Calculated properties

LDA gives AuCdSn8 (C222) (remark: doubtful) a density of states within about 0.2 eV of the Fermi level of 0.346 states/eV per atom.
LDA predicts that marcasite-type nickel diantimonide(010) (slab thickness = 6.3 Å) has a density of states within about 0.2 eV of the Fermi level of 0.918 states/eV per atom.
PBEsol predicts that NiCuAl(100) (I4mm) (slab thickness = 4.4 Å) (remark: doubtful) has a density of states within about 0.2 eV of the Fermi level of 0.557 states/eV per atom.
PW91 gives the (11-20) surface of NiCo2Ge2 (P3m1) (7.7 Å film) a density of states within about 0.2 eV of the Fermi level of 1.065 states/eV per atom.
PBE gives Ba3Al2Si2(010) (Immm) (slab thickness = 10.0 Å) a density of states within about 0.2 eV of the Fermi level of 0.591 states/eV per atom.
PBE gives Co2Cu (I4/mmm) a density of states within about 0.2 eV of the Fermi level of 0.979 states/eV per atom, a mean Fermi velocity of 3.330 10⁵ m/s, a spin polarisation near the Fermi level of -64.13 % and a largest spin moment on one atom of 1.616 μB.
PBE gives Au4Cu(10-11) (R-3m) (slab thickness = 5.0 Å) a density of states within about 0.2 eV of the Fermi level of 0.333 states/eV per atom.
r2SCAN gives the (100) surface of ScAu2 (I4/mmm) (3.5 Å film) a density of states within about 0.2 eV of the Fermi level of 0.737 states/eV per atom.
PBEsol gives the (0001) surface of rhombohedral Sb (R-3m) (11.0 Å film) a density of states within about 0.2 eV of the Fermi level of 0.077 states/eV per atom.
PBE predicts that the (110) surface of MoCrAl (I4mm) (6.6 Å film) (remark: doubtful) has a density of states within about 0.2 eV of the Fermi level of 0.827 states/eV per atom.
r2SCAN predicts that CdZnPF (P-6m2) has a density of states within about 0.2 eV of the Fermi level of 0.046 states/eV per atom.
r2SCAN predicts that KFe2As2 (I4/mmm) has a density of states within about 0.2 eV of the Fermi level of 0.569 states/eV per atom, a spin polarisation near the Fermi level of -17.11 % and a largest spin moment on one atom of 1.394 μB.
r2SCAN gives the (100) surface of TaMo (Cmmm) (8.0 Å film) a density of states within about 0.2 eV of the Fermi level of 1.044 states/eV per atom.
PBE predicts that FeB-type zirconium monogermanide(010) (slab thickness = 7.9 Å) has a density of states within about 0.2 eV of the Fermi level of 0.531 states/eV per atom.
vdW-DF-C09 gives HfMoN2 (P-6m2) a density of states within about 0.2 eV of the Fermi level of 0.613 states/eV per atom and a mean Fermi velocity of 2.851 10⁵ m/s.
PBEsol gives CuGaOS(11-20) (P3m1) (slab thickness = 5.2 Å) a density of states within about 0.2 eV of the Fermi level of 0.190 states/eV per atom.